The band of the torsion of OH bonded to Si (one mode per cell) at the reacting site after the step Hf-O-H* + ZnEt2 → Hf-O-ZnEt* + C2H6 (earlier: HfCl4 binds at O-H and loses Cl as HCl, then H2O replaces the grafted group's Cl with OH, releasing HCl (three times)) on alpha-cristobalite SiO$_{2}$ (101) surface carrying 4.9 × 10¹⁴ single silanols/cm² (supercell cross-section 1.6 nm²) was studied in r²SCAN+rVV10 (remark: the product may have lower forms), where its assigned motion's contribution to the vibrational band equals 62 %.
The band of the symmetric stretch of H bonded to Ru and Si (mixed with the antisymmetric stretch of H bonded to Ru and Si; 2 modes per cell) at the reacting site before the step Cl* + SiH3* → SiH3Cl (earlier: SiH3Cl dissociates at its bond to Cl) on clean Ru(0001) (supercell cross-section 1.0 nm²) was studied in r²SCAN+rVV10, where its assigned motion's contribution to the vibrational band equals 69 %.
The band of the scissor of CH2 bonded to two C (one mode per cell) at the reacting site after the step Si-H* + Ru(EtCp)(dmpd) → Si-Ru(EtCp)* + Hdmpd (dmpd = 2,4-dimethylpentadienyl) on Si(100)-(2×1), with one H on each dimer atom (1.2 nm² cell) was studied in r²SCAN+rVV10 (remark: the product may have lower forms), where its assigned motion's contribution to the vibrational band equals 77 %.
The band of the wag of NH2 bonded to Hf and Si (mixed with the twist of NH2 bonded to Hf and Si; the highest in wavenumber of 3 such; one mode per cell) at the reacting site before the step N-HfCl3* + N2H4 → N-HfCl2(NHNH2)* + HCl (earlier: HfCl4 binds at N-H and loses Cl as HCl) on β-Si$_{3}$N$_{4}$(0001) with surface densities of 6.0 nm⁻² for NH$_{2}$ and 6.0 nm⁻² for NH (supercell cross-section 1.5 nm²) was studied in r²SCAN+rVV10, where its assigned motion's contribution to the vibrational band equals 65 %.